[rev-vdW-DF2] reaction iPr-amd* → CH3CH(CH3)NC(CH3)N* + CH3CHCH3* on Al/Cu-terminated θ-CuAl2(101), iPr-amd: N,N'-diisopropylacetamidinate: N-C distance in the transition state (breaking bond) = 2.51 Å, magnitude of the transition state's imaginary frequency (rigid slab) = 205 cm-1, net Bader charge on the adsorbate in the transition state = -1.37 e, zero-point correction to the forward barrier = -0.15 eV